First-principles data

LAK predicts that C5H13Cl3N2Zn [No. 4] has an effective mass of electrons of 1.08 m_e.
r2SCAN+D3(BJ) gives Al2Mg2Se5 [No. 164] (at 1 gigapascals) (remark: doubtful) an effective mass of electrons of 0.21 m_e.